Simulation summary

When the reaction Si-O + H2S → Si-SH + H-O of one molecule with one Si-O bond in porous organosilicate glass (SiCOH) with two methyl groups to three Si (modelled as Si27C18O45H54) (at one 1.62 Å bond picked as typical, with the attacked Si bonded to 3 O and 1 C, and the leaving O to 2 Si at an angle of 141° to the bond, with the molecule beside it, before it reacts) is calculated with r2SCAN+rVV10 (remark: the glass is a bond-switching model), the internuclear distance r between the attacked silicon and the leaving oxygen is 1.62 Å, the Si···S separation of the attacked centre and the guest molecule's S is 4.75 Å, the separation of the migrating hydrogen from the molecule-derived sulfur is 1.34 Å and the separation between the departing oxygen and the hydrogen being transferred is 2.74 Å.
When the reaction Si-O + HCl → Si-Cl + H-O of one molecule with one Si-O bond in borosilicate glass with four B to 15 Si (modelled as Si30B8O72) (at one 1.62 Å bond picked for a low transition state, with the attacked Si bonded to 4 O, and the leaving O to 2 Si at an angle of 127° to the bond, with the molecule beside it, before it reacts) is calculated with r2SCAN+rVV10 (remark: the glass is a bond-switching model), the internuclear distance r between the attacked silicon and the leaving oxygen is 1.62 Å, the Si···Cl separation of the attacked centre and the guest molecule's Cl is 3.95 Å, the separation of the migrating hydrogen from the molecule-derived chlorine is 1.29 Å and the separation between the departing oxygen and the hydrogen being transferred is 2.87 Å.
When the reaction Si-O + HF → Si-F + H-O of one molecule with one Si-O bond in amorphous Na2Si2O5 (at one 1.67 Å bond picked as typical, with the attacked Si bonded to 4 O, and the leaving O to 2 Si at an angle of 128° to the bond, at the transition state) is calculated with r2SCAN+rVV10 (remark: a learned potential made the glass; other bonds change too; the highest of 2 saddles), the internuclear distance r between the attacked silicon and the leaving oxygen is 2.21 Å, the Si···F separation of the attacked centre and the guest molecule's F is 1.71 Å, the separation of the migrating hydrogen from the molecule-derived fluorine is 1.89 Å and the separation between the departing oxygen and the hydrogen being transferred is 0.97 Å.
We ran r2SCAN+rVV10 on the reaction Si-O + NH3 → Si-NH2 + H-O of one molecule with one Si-O bond in Hf2Si2O5N2 glass (at one 1.61 Å bond picked for a low transition state, with the attacked Si bonded to 3 O and 1 N, and the leaving O to 1 Si and 1 Hf at an angle of 166° to the bond, with the molecule beside it, before it reacts) (remark: a learned potential made the glass; other bonds change too) and found that its internuclear distance r between the attacked silicon and the leaving oxygen is 1.61 Å, its Si···N separation of the attacked centre and the guest molecule's N is 3.50 Å, its separation of the migrating hydrogen from the molecule-derived nitrogen is 1.02 Å and its separation between the departing oxygen and the hydrogen being transferred is 2.58 Å.